| compound | space group | case | method | Voronoi spin population of the atom [electrons] | atomic s spin population ρ_s (PAW sphere) [electrons] | N_p↑ − N_p↓ in the atom's PAW sphere [electrons] | d-orbital spin population in the atom's PAW sphere [electrons] |
|---|---|---|---|---|---|---|---|
| diamond cubic Si | Fd-3m | vacancy of Si next to interstitial O, charge -1, spin 1/2, about C2v symmetry, nucleus: Si with 4 Si at 2.36 to 2.37 Å, 3.97 Å from the atom with the most spin, mean of 2 alike | HSE06 | 0.027 | 0.002 | 0.008 | 0.001 |